First-principles data

With isotropic Eliashberg theory in r2SCAN, we obtain for rock-salt VC a superconducting Tc within the isotropic approximation to Eliashberg theory of 18.1 K. Measurements on it find a superconducting temperature of 3.2 K (NaCl type, after C+ ion implantation).

Calculations on trigonal BaIn2Ge2 (P-3m1) with isotropic Eliashberg theory in r2SCAN yield a superconducting Tc within the isotropic approximation to Eliashberg theory of 0.0 K.